F absorbed interstitially just under the Si-terminated (111) surface of TiSi2 (C54), axes a < b < c, 1.5 F atoms/nm², most stable site up to 2.15 Å deep by BEEF-vdW on rescaled rev-vdW-DF2 geometries (remark: the same calculation in rev-vdW-DF2 missed its lab check on pure metals; the clean surface is partly reconstructed) -> F absorption energy relative to gas-phase HF − ½ H2 (negative = exothermic) 2.13 eV, energy relative to adsorbed F 3.31 eV
subsurface interstitial S under the Ru(0001) surface, 1.7 S atoms/nm², most stable site 2.15 to 4.3 Å deep by r2SCAN+rVV10 on rescaled rev-vdW-DF2 geometries (remark: the same calculation in rev-vdW-DF2 missed its lab check on pure metals; metastable, as a structure with a displaced host atom lies lower) -> absorption energy (S referenced to gas-phase H2S − H2, negative = exothermic) 4.24 eV, energy relative to adsorbed S 6.97 eV
subsurface N_i in RuAl(100) (Al termination), 1.4 N/nm², most stable site at a depth of 2.15–4.3 Å by r2SCAN+rVV10 on rescaled rev-vdW-DF2 geometries (remark: the same calculation in rev-vdW-DF2 missed its lab check on pure metals) -> energy of absorption per N atom from NH3 gas with release of 3/2 H2 gas (negative if exothermic) 1.36 eV, energy relative to adsorbed N 1.06 eV
subsurface N_i in Al3Ta(110) (Al termination), 1.4 nitrogen atoms per nm², in the most stable of the sites lying up to 2.15 Å under the surface by BEEF-vdW on rescaled rev-vdW-DF2 geometries (remark: the same calculation in rev-vdW-DF2 missed its lab check on pure metals) -> energy of absorption per N atom from NH3 gas with release of 3/2 H2 gas (negative if exothermic) 1.29 eV, energy relative to adsorbed N 1.21 eV
subsurface interstitial C under the stepped Ir(211) surface, 1.4 C atoms/nm², most stable site 2.15 to 4.3 Å deep by BEEF-vdW on rescaled rev-vdW-DF2 geometries (remark: the same calculation in rev-vdW-DF2 missed its lab check on pure metals) -> ΔE_abs of C vs. gas-phase CH4 − 2 H2 (negative = exothermic) 3.47 eV, energy relative to adsorbed C 2.16 eV
subsurface interstitial Cl under the Cu(111) surface, 2.0 Cl atoms/nm², most stable site 2.15 to 4.3 Å deep by rev-vdW-DF2 (remark: this method missed its lab check on pure metals; a whole plane shifted sideways, so it may depend on the slab's size; metastable, as a structure with a displaced host atom lies lower) -> Cl absorption energy relative to gas-phase HCl − ½ H2 (negative = exothermic) 3.61 eV, energy relative to adsorbed Cl 4.75 eV
subsurface N interstitial at the Si-terminated (112) surface of tetragonal MoSi2, 1.2 nitrogen atoms per nm², in the most stable of the sites lying up to 2.15 Å under the surface by r2SCAN+rVV10 on rescaled rev-vdW-DF2 geometries (remark: the same calculation in rev-vdW-DF2 missed its lab check on pure metals) -> energy of absorption per N atom from NH3 gas with release of 3/2 H2 gas (negative if exothermic) 2.01 eV, energy relative to adsorbed N 2.03 eV
subsurface N_i in NiSi2(111) (Si termination), 2.0 nitrogen atoms per nm², in the most stable of the sites lying up to 2.58 Å under the surface by BEEF-vdW on rescaled rev-vdW-DF2 geometries (remark: the same calculation in rev-vdW-DF2 missed its lab check on pure metals; a whole plane shifted sideways, so it may depend on the slab's size) -> energy of absorption per N atom from NH3 gas with release of 3/2 H2 gas (negative if exothermic) 1.97 eV, energy relative to adsorbed N 0.49 eV
interstitial B atom beneath the θ-CuAl2(001) surface with Al termination, 1.4 boron atoms per nm², in the most stable of the sites lying up to 2.15 Å under the surface by rev-vdW-DF2 (remark: this method missed its lab check on pure metals) -> energy of absorption per B atom from BH3 gas with release of 3/2 H2 gas (negative if exothermic) 0.25 eV, energy relative to adsorbed B 0.40 eV
subsurface interstitial N under the Al/Sc-terminated Al3Sc(111) surface, 1.1 N atoms/nm², most stable site 2.15 to 4.3 Å deep by rev-vdW-DF2 (remark: this method missed its lab check on pure metals) -> energy of absorption per N atom from NH3 gas with release of 3/2 H2 gas (negative if exothermic) -0.27 eV, energy relative to adsorbed N 0.17 eV
subsurface interstitial C under the Si-terminated CoSi2(111) surface, 2.0 C atoms/nm², most stable site up to 2.58 Å deep by RPBE on rescaled rev-vdW-DF2 geometries (remark: the same calculation in rev-vdW-DF2 missed its lab check on pure metals; the thin clean slab is slightly more stable with its upper planes slid) -> ΔE_abs of C vs. gas-phase CH4 − 2 H2 (negative = exothermic) 3.26 eV, energy relative to adsorbed C -0.25 eV
subsurface interstitial F under the stepped Mo(321) surface, 1.8 F atoms/nm², most stable site 2.15 to 4.3 Å deep by BEEF-vdW on rescaled rev-vdW-DF2 geometries (remark: the same calculation in rev-vdW-DF2 missed its lab check on pure metals) -> F absorption energy relative to gas-phase HF − ½ H2 (negative = exothermic) 4.14 eV, energy relative to adsorbed F 6.06 eV
C absorbed interstitially just under the (110) surface of W, 1.8 C/nm², most stable site at a depth of 2.15–4.3 Å by rev-vdW-DF2 (remark: this method missed its lab check on pure metals) -> ΔE_abs of C vs. gas-phase CH4 − 2 H2 (negative = exothermic) 2.84 eV, energy relative to adsorbed C 1.98 eV
subsurface interstitial H under the Nb(110) surface, 1.6 H atoms/nm², most stable site up to 2.15 Å deep by RPBE on rescaled rev-vdW-DF2 geometries (remark: the same calculation in rev-vdW-DF2 missed its lab check on pure metals) -> energy change per hydrogen atom absorbed from H2 gas (negative if energy is released) -0.10 eV, energy relative to adsorbed H 0.70 eV
subsurface interstitial B under the Ta(110) surface, 1.6 B atoms/nm², most stable site 2.15 to 4.3 Å deep by RPBE on rescaled rev-vdW-DF2 geometries (remark: the same calculation in rev-vdW-DF2 missed its lab check on pure metals) -> energy of absorption per B atom from BH3 gas with release of 3/2 H2 gas (negative if exothermic) -0.82 eV, energy relative to adsorbed B 0.16 eV
subsurface interstitial F under the Al-terminated γ-TiAl(110) surface, indices of the four-atom cell, 1.5 F atoms/nm², most stable site 2.15 to 5 Å deep by RPBE on rescaled rev-vdW-DF2 geometries (remark: the same calculation in rev-vdW-DF2 missed its lab check on pure metals) -> F absorption energy relative to gas-phase HF − ½ H2 (negative = exothermic) 1.35 eV, energy relative to adsorbed F 2.63 eV
subsurface interstitial B under the ferromagnetic Co(0001) surface, 2.1 boron atoms per nm², in the most stable of the sites lying up to 2.15 Å under the surface by RPBE on rescaled rev-vdW-DF2 geometries (remark: the same calculation in rev-vdW-DF2 missed its lab check on pure metals) -> energy of absorption per B atom from BH3 gas with release of 3/2 H2 gas (negative if exothermic) -0.27 eV, energy relative to adsorbed B -0.17 eV
F absorbed interstitially just under the (111) surface of Al, 2.0 fluorine atoms per nm², in the most stable of the sites lying up to 2.15 Å under the surface by r2SCAN+rVV10 on rescaled rev-vdW-DF2 geometries (remark: the same calculation in rev-vdW-DF2 missed its lab check on pure metals) -> F absorption energy relative to gas-phase HF − ½ H2 (negative = exothermic) 0.24 eV
subsurface interstitial H under the Si-terminated IrSi(011) surface, axes b < a < c, 1.3 H atoms/nm², most stable site 2.15 to 4.3 Å deep by BEEF-vdW on rescaled rev-vdW-DF2 geometries (remark: the same calculation in rev-vdW-DF2 missed its lab check on pure metals) -> energy change per hydrogen atom absorbed from H2 gas (negative if energy is released) 0.87 eV, energy relative to adsorbed H 1.11 eV
subsurface C interstitial at the Si-terminated (112) surface of tetragonal WSi2, 1.2 carbon atoms per nm², in the most stable of the sites lying up to 2.15 Å under the surface by BEEF-vdW on rescaled rev-vdW-DF2 geometries (remark: the same calculation in rev-vdW-DF2 missed its lab check on pure metals) -> ΔE_abs of C vs. gas-phase CH4 − 2 H2 (negative = exothermic) 3.02 eV, energy relative to adsorbed C 0.85 eV
subsurface C_i in PtSi(011) (Si termination), axes b < a < c, 1.3 C atoms/nm², most stable site 2.37 to 4.73 Å deep by r2SCAN+rVV10 on rescaled rev-vdW-DF2 geometries (remark: the same calculation in rev-vdW-DF2 missed its lab check on pure metals) -> ΔE_abs of C vs. gas-phase CH4 − 2 H2 (negative = exothermic) 4.61 eV, energy relative to adsorbed C 1.11 eV
subsurface interstitial H under the Ni-terminated δ-Ni2Si(100) surface, axes b < a < c, 1.9 H atoms/nm², most stable site up to 2.15 Å deep by r2SCAN+rVV10 on rescaled rev-vdW-DF2 geometries (remark: the same calculation in rev-vdW-DF2 missed its lab check on pure metals; the clean slab may be magnetic) -> energy change per hydrogen atom absorbed from H2 gas (negative if energy is released) 0.50 eV
subsurface interstitial C under the Pd(111) surface, 1.7 C atoms/nm², most stable site up to 2.15 Å deep by RPBE on rescaled rev-vdW-DF2 geometries (remark: the same calculation in rev-vdW-DF2 missed its lab check on pure metals) -> ΔE_abs of C vs. gas-phase CH4 − 2 H2 (negative = exothermic) 1.50 eV, energy relative to adsorbed C -0.61 eV
C absorbed interstitially just under the (111) surface of Rh, 1.8 carbon atoms per nm², in the most stable of the sites lying up to 2.15 Å under the surface by BEEF-vdW on rescaled rev-vdW-DF2 geometries (remark: the same calculation in rev-vdW-DF2 missed its lab check on pure metals) -> ΔE_abs of C vs. gas-phase CH4 − 2 H2 (negative = exothermic) 1.75 eV, energy relative to adsorbed C 0.22 eV
P at a subsurface interstitial site of the Ni/Si-terminated NiSi(111) surface, axes b < a < c, 1.3 P atoms/nm², most stable site up to 2.15 Å deep by rev-vdW-DF2 (remark: this method missed its lab check on pure metals; metastable, as a structure with a displaced host atom lies over 1 eV lower) -> energy of absorption per P atom from PH3 gas with release of 3/2 H2 gas (negative if exothermic) 2.11 eV, energy relative to adsorbed P 3.41 eV
subsurface interstitial C under the Co/Si-terminated CoSi(100) surface, 1.3 C atoms/nm², most stable site up to 2.15 Å deep by rev-vdW-DF2 (remark: this method missed its lab check on pure metals; the clean slab may be magnetic) -> ΔE_abs of C vs. gas-phase CH4 − 2 H2 (negative = exothermic) 3.20 eV
subsurface interstitial H under the Ru/Si-terminated CsCl-type RuSi(110) surface, 1.4 H/nm², most stable site at a depth of 2.15–4.3 Å by r2SCAN+rVV10 on rescaled rev-vdW-DF2 geometries (remark: the same calculation in rev-vdW-DF2 missed its lab check on pure metals) -> energy change per hydrogen atom absorbed from H2 gas (negative if energy is released) 1.54 eV, energy relative to adsorbed H 1.82 eV
H absorbed interstitially just under the (111) surface of Pt, 2.1 H/nm², most stable site at a depth of 2.15–4.3 Å by r2SCAN+rVV10 on rescaled rev-vdW-DF2 geometries (remark: the same calculation in rev-vdW-DF2 missed its lab check on pure metals) -> energy change per hydrogen atom absorbed from H2 gas (negative if energy is released) 0.60 eV, energy relative to adsorbed H 1.21 eV
F at a subsurface interstitial site of the Al/Ni-terminated NiAl(110) surface, 1.4 F/nm², most stable site at a depth of 2.15–4.3 Å by r2SCAN+rVV10 on rescaled rev-vdW-DF2 geometries (remark: the same calculation in rev-vdW-DF2 missed its lab check on pure metals) -> F absorption energy relative to gas-phase HF − ½ H2 (negative = exothermic) 2.60 eV
subsurface interstitial N under the Si-terminated MnP-type RhSi(011) surface, axes b < a < c, 1.3 N atoms/nm², most stable site up to 2.15 Å deep by r2SCAN+rVV10 on rescaled rev-vdW-DF2 geometries (remark: the same calculation in rev-vdW-DF2 missed its lab check on pure metals) -> energy of absorption per N atom from NH3 gas with release of 3/2 H2 gas (negative if exothermic) 2.77 eV, energy relative to adsorbed N 1.14 eV
Cl at a subsurface interstitial site of the Al/Ir-terminated IrAl(110) surface, 2.0 Cl/nm², most stable site at a depth of 2.15–4.3 Å by r2SCAN+rVV10 on rescaled rev-vdW-DF2 geometries (remark: the same calculation in rev-vdW-DF2 missed its lab check on pure metals; a whole plane shifted sideways, so it may depend on the slab's size) -> Cl absorption energy relative to gas-phase HCl − ½ H2 (negative = exothermic) 8.50 eV, energy relative to adsorbed Cl 9.49 eV